{"formula": "Hf₂PtSe₃Te₃", "sg": "Cm", "xc": "HSE06+D3", "computed band gap [eV]": 0.73}
{"formula": "Rb₂CsNbO₄", "sg": "I4̄2m", "xc": "PBEsol", "lowest optical phonon at the zone centre (negative if imaginary) [cm⁻¹]": 49.21}
{"formula": "trimanganese silicide", "sg": "Pm3̄n", "case": "at 8 GPa", "xc": "PBEsol+SOC", "net magnetic moment [μB/atom]": 0.36}
{"formula": "NaAg₂AlF₆", "sg": "Fm3̄m", "xc": "DD-r²SCANH", "computed band gap [eV]": 6.75}
{"formula": "Sc₅Pt₄Ga", "sg": "P4/mmm", "xc": "HSE12s", "remark": "doubtful", "density of states within about 0.2 eV of the Fermi level [states/eV per atom]": 0.356}
{"formula": "RbKMg₂BiSb", "sg": "Amm2", "xc": "PBEsol", "density [g/cm³]": 4.194, "mean distance to the nearest neighbour [Å]": 3.177, "lattice constant a [Å]": 9.750, "lattice constant b [Å]": 9.710, "lattice constant c [Å]": 16.86}
{"formula": "Ga2Au2Sn", "sg": "P3m1", "xc": "PBEsol", "formation energy [eV/atom]": -0.06}
{"formula": "ScMnCu₂", "sg": "P4/mmm", "xc": "LDA", "formation energy [eV/atom]": 0.04}
{"formula": "Co4PtNi3", "sg": "C2/m", "case": "-1.5% biaxial strain in the (100) plane", "xc": "PBEsol", "longest distance from Pt to its first shell of neighbours [Å]": 2.570, "strain normal to the (100) plane [%]": 0.934}
{"formula": "MnFe₂Pt₂Ni₅", "sg": "P4mm", "case": "-1.2% uniaxial strain along [001]", "xc": "PBEsol", "lattice constant a [Å]": 2.629, "lattice constant c [Å]": 17.13, "density [g/cm³]": 11.92, "mean distance to the nearest neighbour [Å]": 2.494, "shortest distance from Fe to its first shell of neighbours [Å]": 2.451, "longest distance from Fe to its first shell of neighbours [Å]": 2.629}
{"formula": "W4Te3", "sg": "R-3m", "xc": "SCAN+rVV10", "density of states within about 0.4 eV of the Fermi level [states/eV per atom]": 0.707}
{"formula": "Ti₃Nb₂Ru₃", "sg": "Cmmm", "case": "+4.5% shear strain between [010] and [100]", "xc": "r2SCAN", "density of states within about 0.2 eV of the Fermi level [states/eV per atom]": 0.705, "energy relative to the unstrained cell [meV/atom]": 6.594, "shear stress [GPa]": 3.062}
{"formula": "Pb₂GaO₃Br", "sg": "P4/nmm", "case": "at 9 GPa", "xc": "ωB97X", "computed smallest direct gap [eV]": 6.831}
{"formula": "Ta₄RhIn", "sg": "I422", "xc": "PBEsol", "density [g/cm³]": 14.66, "mean distance to the nearest neighbour [Å]": 2.691, "lattice constant a [Å]": 6.445, "lattice constant c [Å]": 5.137, "mean distance from the In site to its 10 nearest neighbours [Å]": 2.727}
{"formula": "Sc₃IrO₆", "sg": "R3̄", "case": "+1% biaxial strain in the (0001) plane, other dimensions held", "xc": "r2SCAN", "mean distance to the nearest neighbour [Å]": 2.079, "shortest distance from Ir to its first shell of neighbours [Å]": 2.070, "longest distance from Ir to its first shell of neighbours [Å]": 2.104}
{"formula": "Ag₂CuSn", "sg": "Fm3̄m", "xc": "LDA", "formation energy [eV/atom]": 0.10}
{"formula": "ordered Zr₀.₇₅Ti₀.₂₅O₂", "sg": "P4̄3m", "xc": "MN15-L", "hole mass (harmonic mean over directions) [m_e]": 2.279}
{"formula": "Fe₃Co", "sg": "Immm", "case": "+1.5% biaxial strain in the (010) plane", "xc": "r2SCAN", "longest distance from Fe to its first shell of neighbours [Å]": 2.537, "strain normal to the (010) plane [%]": -0.981}
{"formula": "CmCl3", "sg": "P63/m", "case": "+1.2% shear strain between [11-20] and [1-100]", "xc": "PBEsol", "mean distance to the nearest neighbour [Å]": 2.824, "shortest distance from Cm to its first shell of neighbours [Å]": 2.822, "longest distance from Cm to its first shell of neighbours [Å]": 2.909}
{"formula": "Li₂CaAsP", "sg": "Fmm2", "case": "Fmm2 order", "xc": "PBEsol", "remark": "doubtful: it relaxed to a cell whose proportions differ from the given one's by over 8%", "volume [Å³/atom]": 17.9}
{"formula": "Y₂Rh₅P₂", "sg": "P4/mmm", "xc": "PET-OMat-S (machine-learned potential)", "elastic constant C44 [GPa]": 88.81, "Poisson's ratio (Hill average)": 0.261, "longitudinal speed of sound in a polycrystal [km/s]": 5.398, "transverse speed of sound in a polycrystal [km/s]": 3.070, "elastic Debye temperature [K]": 400.6}
{"formula": "RuGe₂", "sg": "P4/mmm", "xc": "PBEsol", "formation energy [eV/atom]": -0.23}
{"formula": "Y₂PbSi", "sg": "Amm2", "xc": "r²SCAN+SOC", "density of states within about 0.2 eV of the Fermi level [states/eV per atom]": 0.489, "mean Fermi velocity [10⁵ m/s]": 4.760}
{"formula": "Fe2CoPt3", "sg": "P2/m", "xc": "PBEsol", "volume [Å³/atom]": 13.3}